B3LYP-D3(BJ) run on 1:1 complex of H-bond donor SiH2FNH2 with acceptor NH2(CH3) finished: stretch of the donor's bond = 1.30 pm
B3LYP-D3(BJ) run on 1:1 complex of H-bond donor CH3SH with acceptor N(CH3)3 finished: stretch of the donor's bond = 1.73 pm